Calculated properties

crystal	symmetry	theory	remark	result
AuGaBi	P4/nmm	PBE	-	calculated band gap 0.0 eV
zinc-blende copper(I) bromide	-	r2SCAN	-	elastic shear modulus 11 GPa; Young's modulus 32 GPa
Al1 Mn6 Si5 Y1	No. 99	r2SCAN	the magnetic order is undecided	largest atomic magnetic moment 2.92 μ_B; net magnetization 0.29 T; absolute DOS spin polarization at E$_F$ 8 %
CeFe2GeC	Cmcm	r2SCAN	-	volume per atom 15 Å³ per atom
KLaCoO$_3$	P4/mmm	r2SCAN+U	-	volume per atom 15 Å³ per atom
BiMnF8	C2/m	r2SCAN+U	-	formation energy per atom -2.2 eV atom⁻¹
GaGe$_2$Br$_7$	P$\bar{1}$	r2SCAN+D4	-	crystallographic density D$_x$ 3.95 g/cc; energy relative to competing phases 5 meV/atom
Tl2Ba2O5	Ima2	r2SCAN	-	reaction energy for O$_2$ evolution 2.79 eV per molecule; weight fraction released as O$_2$ in the first step 4.2 %